{"compound": "Ga2AlP3", "space_group": "P3m1", "system": "(11-20) surface, film thickness 3.8 Å", "method": "HSE06@PBE", "calculated direct band gap [eV]": 2.923}
{"compound": "KSbO2", "space_group": "C2/c", "system": "(0 0 1) surface, film thickness 11.5 Å", "method": "HSE06", "calculated direct band gap [eV]": 2.864}